First-principles data

MgY3O (Pm-3m) by SCAN+rVV10 => average volume per atom 22.3 Å³/atom
HfTiGeSi3 (C2) by PBEsol+DMFT => largest persistent d-electron local moment in the paramagnet 0.043 Bohr magnetons, instantaneous d-shell moment (maximum over sites) 1.621 Bohr magnetons, quasiparticle mass renormalisation 1.059